orthorhombic GaLiMg [No. 62] by r2SCAN -> ρ 3.17 g cm⁻³, decomposition energy ΔE_d (compound minus competing phases) 57 meV/atom, E_coh 2.25 eV/atom, electronic density of states at the Fermi level N(E_F) 0.23 per eV per atom
cubic Ba4MgO12Sb3 [No. 229] by r2SCAN -> ρ 6.65 g cm⁻³, decomposition energy ΔE_d (compound minus competing phases) 41 meV/atom, E_coh 5.01 eV/atom, electronic density of states at the Fermi level N(E_F) 0.08 per eV per atom
orthorhombic InTe3 [No. 63] by r²SCAN+rVV10 -> ρ 6.73 g cm⁻³, decomposition energy ΔE_d (compound minus competing phases) 79 meV/atom, E_coh 2.73 eV/atom, electronic density of states at the Fermi level N(E_F) 0.35 per eV per atom
BaNb6S8 [P-6] by PBEsol -> ρ 5.95 g cm⁻³, electronic density of states at the Fermi level N(E_F) 0.22 per eV per atom
monoclinic Nb2STc [No. 11], no spin by r2SCAN -> ρ 7.88 g cm⁻³, E_coh 6.14 eV/atom, electronic density of states at the Fermi level N(E_F) 0.512 per eV per atom
Ta2CdC [P63/mmc] by r2SCAN -> ρ 13.06 g cm⁻³, decomposition energy ΔE_d (compound minus competing phases) 133 meV/atom, E_coh 6.54 eV/atom, electronic density of states at the Fermi level N(E_F) 0.25 per eV per atom
hexagonal S6SbTa3 [No. 182] by r2SCAN -> ρ 7.03 g cm⁻³, decomposition energy ΔE_d (compound minus competing phases) 45 meV/atom, E_coh 5.41 eV/atom, electronic density of states at the Fermi level N(E_F) 0.04 per eV per atom
tetragonal CuOPbSe [No. 129] by r2SCAN -> ρ 7.66 g cm⁻³, decomposition energy ΔE_d (compound minus competing phases) 26 meV/atom, E_coh 3.72 eV/atom, electronic density of states at the Fermi level N(E_F) 0.47 per eV per atom